Calculated properties

## C-type Dy2O3, F-on-O substitution
DD-RSH-CAM results
nearest-neighbor F-Dy distance (charge state +1): 2.34 Å
fluorine displacement from the lattice site in the +1 charge state: 0.05 Å
nearest-neighbor F-Dy distance (charge state 0): 2.33 Å
fluorine displacement from the lattice site in the 0 charge state: 0.07 Å
nearest-neighbor F-Dy distance (charge state -1): 2.25 Å
fluorine displacement from the lattice site in the -1 charge state: 0.30 Å